DFT results

| Formula | Symmetry | Case | Method | Remark | ²⁹Si isotropic hf coupling (Axx + Ayy + Azz)/3 [MHz] | ²⁹Si anisotropic hyperfine parameter b (with A∥ = a + 2b) [MHz] |
|---|---|---|---|---|---|---|
| 4H-silicon carbide | P63mc | S(C)–V(C) center, 4H polytype, charge +1, spin 1/2, on the hexagonal site of C and the quasi-cubic site of C, about Cs symmetry, nucleus: Si with 4 C at 1.87 to 1.90 Å, 3.07 Å from the atom with the most spin, mean of 2 alike | HSE06 | rough, as it's sensitive to the k-mesh; the isotropic part lacks core polarization | -5.70 | -2.49 |